* SnP in P-3m1: PBEsol atomic volume 24.7 A^3/atom
* θ-Ni2Si in P63/mmc, at 10 GPa: vdW-DF-cx DOS within ~0.2 eV of E_F 0.550 states/eV per atom
* Sn2Cu3Ni3 in Pmm2, uniaxial ε_[001] = +1%, ε_⊥ = 0: PBEsol DOS within ~0.2 eV of E_F 0.522 states/eV per atom, energy difference ΔE with respect to the unstrained lattice 0.769 meV per atom, uniaxial stress (tension positive) 2.054 GPa
* NbC in F-43m: PBEsol elastic constant C44 73.62 GPa
* Al2InScO6 in R3: SevenNet-l3i5 (machine-learned potential) ΔH_f -2.73 eV per atom
* Fe4RbBaAs4 in Cmmm: SevenNet-l3i5 (machine-learned potential) ΔH_f -0.45 eV per atom
* NbZrO4 in P-4m2, +1.5% equibiaxial strain in (001): optB88-vdW energy difference ΔE with respect to the unstrained lattice 8.594 meV per atom, mean in-plane normal stress in the tension-positive convention 8.186 GPa
* Mo2Ba3O7 in I4/mmm: vdW-DF-cx (remark: without LO-TO splitting) highest-frequency Γ mode without LO–TO splitting 611 cm-1